Computed values

Zn diffusion along the Σ5 (310)[001] symmetric tilt grain boundary in fcc Cu by r2SCAN (remark: this method missed its lab check) -> activation energy including any defect formation (along [001]) 0.81 eV
Al self-diffusion in bulk fcc Al by r2SCAN (remark: this method missed its lab check) -> activation energy including any defect formation 1.52 eV
O diffusion along the Σ3(112)[1-10] symmetric tilt GB in fcc Rh by PBEsol (remark: the same calculation in r2SCAN missed its lab check) -> activation energy including any defect formation (along [1-10]) 0.45 eV, activation energy including any defect formation (along [11-1]) 1.58 eV, activation energy in the easiest direction minus the bulk's -1.03 eV, activation energy in the easiest direction minus the bulk's, plus the segregation energy -2.16 eV